Calculated properties

* C2H4F2O6Pb2S2 in C2/c: r2SCAN+rVV10 shear modulus 16.0 GPa, Young's modulus 43.3 GPa, Poisson ratio 0.35, density 4.98 g/cm³, hydrostatic bulk modulus 45.4 GPa, universal anisotropy index 0.86
* hafnium ruthenium nitride (Hf6RuN) in P-1: r²SCAN mean Bader charge (Hf) 0.75 e, mean Bader charge (Ru) -2.50 e, mean Bader charge (N) -1.98 e
* intermetallic Sr2YPt4Zn3 in P-4m2: r²SCAN field gradient Vzz (Sr) 1.09 ×10²¹ V/m², field gradient's asymmetry (Sr) 0.03, quadrupole coupling size (Sr) 8.07 MHz, highest NQR line (Sr) 1.35 MHz, field gradient Vzz (Y) 4.98 ×10²¹ V/m², field gradient's asymmetry (Y) 0.00
* NiSbP in P213: r²SCAN interband ε2 (3 eV) 25, interband ε2 (5 eV) 8.6
* scandium gallium phosphide (Sc2GaP) in Cmcm: r²SCAN interband ε2 (0.5 eV) 13, interband ε2 (0.75 eV) 6.9, interband ε2 (1 eV) 9.8, interband ε2 (1.25 eV) 12, interband ε2 (1.5 eV) 12, interband ε2 (2 eV) 19
* calcium palladium germanide (Ca2Pd3Ge) in R-3m: r²SCAN permittivity at 633 nm (ε1) -9.2, permittivity at 633 nm (ε2) 15
* intermetallic FeRu5 in Amm2: r²SCAN states at the Fermi level per eV per atom of its element (Fe 3d) 0.60, states at the Fermi level per eV per atom of its element (Ru 4d) 0.70
* intermetallic HfTi in Cmcm: r²SCAN bulk modulus 109 GPa
* barium rhodium nitride (Ba5Rh3N3) in P-62m: r²SCAN field gradient Vzz (Rh) -13.1 ×10²¹ V/m², field gradient's asymmetry (Rh) 0.21, field gradient Vzz (N) -4.10 ×10²¹ V/m², field gradient's asymmetry (N) 0.52, quadrupole coupling size (N) 2.03 MHz, highest NQR line (N) 1.79 MHz
* potassium calcium cobalt chloride (KCaCo2Cl8) in P-1: r2SCAN+U+rVV10 calculated least direct gap 0.18 eV
* intermetallic Sr8AgZn2 in C2/m: r²SCAN formation energy -0.07 eV per atom
* magnesium mercury oxide (Mg3HgO4) in Pmn2_1: GW (G0W0 from r2SCAN) calculated least direct gap 3.33 eV, quasiparticle weight at valence top 0.74, quasiparticle weight at conduction bottom 0.80, calculated band gap with spin-orbit coupling 3.19 eV, calculated least direct gap with spin-orbit coupling 3.31 eV
* BaNiAl in P213: r²SCAN electrons per atom (filled shells, Ba 5p) 5.9, band centre from the Fermi level (filled shells, Ba 5p) -13.65 eV, electrons per atom (filled shells, Ni 3d) 9.0, band centre from the Fermi level (filled shells, Ni 3d) -1.57 eV, electrons per atom (filled shells, Al 3p) 2.6, band centre from the Fermi level (filled shells, Al 3p) -1.77 eV
* lithium samarium terbium telluride (Li3SmTb2Te6) in C2/m: r2SCAN+rVV10 electron density of states mass 1.0 m_e, effective density of conduction states at 300 K 2.6e+19 per cm³, distance to the next conduction band 0.50 eV, hole mass 0.55 m_e, hole density of states mass 1.3 m_e, effective density of valence states at 300 K 3.7e+19 per cm³
* lanthanum platinum telluride (La2Pt2Te) in I4/mmm: r2SCAN+rVV10 plasma frequency 2.74 eV, rms Fermi velocity 3.88 ×10⁵ m/s, resistivity times mean free path 28.8 ×10⁻¹⁶ Ω m², lowest plasma frequency 1.96 eV, highest plasma frequency 3.05 eV, resistivity times mean free path along best axis 23.8 ×10⁻¹⁶ Ω m²
* barium strontium tungsten nitride (BaSr2WN4) in Pbca: r²SCAN volume 19.3 Å³ per atom
* intermetallic ScNbAl4 in F-43m: r²SCAN (remark: metallic, and in good metals electrons carry most of the heat) bulk over shear modulus 1.18, longitudinal sound speed 7.99 km/s, transverse sound speed 5.04 km/s, mean sound speed 5.55 km/s, Debye temperature 646 K, minimum lattice thermal conductivity 1.5 W/(m K)
* bismuth nickel iridium oxide (BiNiIrO6) in P4_2nm: r2SCAN+U distance to the next valence band of its spin 0.00 eV
* Lu4Ir7Ge6 in Im-3m: r²SCAN elastic constant (C11) 320 GPa, elastic constant (C12) 115 GPa, elastic constant (C44) 114 GPa
* RbTl2CuCl5 in I4/mcm: r2SCAN+rVV10 magnetic moment 0.11 μB per atom
* intermetallic Ag2Au4Zn5 in P2/m: r²SCAN reflectance (450 nm) 71 %, reflectance (550 nm) 76 %, reflectance (633 nm) 78 %, reflectance (650 nm) 78 %
* thallium zinc manganese fluoride (Tl2ZnMnF6) in Fm-3m: HSE06 calculated band gap 4.32 eV
* Cs2RbUS4 in P2/m: r2SCAN+rVV10 magnetic moment 0.00 μB per atom
* intermetallic NbCr2Ni9 in P4/mmm: r²SCAN quadrupole coupling size (Cr) 1.65 MHz, highest NQR line (Cr) 0.823 MHz